Simulation summary

| crystal | symmetry | case | method | remark | smallest-magnitude principal value of the ⁶⁹Ga hyperfine tensor [MHz] | intermediate-magnitude principal value of the ⁶⁹Ga hyperfine tensor [MHz] | largest-magnitude principal value of the ⁶⁹Ga hyperfine tensor [MHz] |
|---|---|---|---|---|---|---|---|
| InGaZnO4 (IGZO) | P2/m | Li–H defect pair (Li(Zn)–H(i)), Ga and Zn ordered in rows, charge +1, spin 1/2, about C1 symmetry, nucleus: Ga with 5 O at 1.85 to 2.10 Å, 1.98 Å from the atom with the most spin | HSE06 | the isotropic part lacks core polarization | -59.4 | -61.0 | -63.2 |